Calculated properties

| Crystal | Space group | Functional | Rate of change of the band gap with pressure [meV/GPa] | Computed V(dE_g/dV) [eV] | Computed direct band gap deformation potential ∂Eg,dir/∂ln V [eV] | Hydrostatic bulk modulus [GPa] |
|---|---|---|---|---|---|---|
| tetragonal ZnAc2BaO5 | #140 | r²SCAN | -2.5 | 0.27 | -6.11 | 108 |
| Sr4Al6MoO16 | I-4m2 | r²SCAN | -5.1 | 0.48 | 0.48 | 93.7 |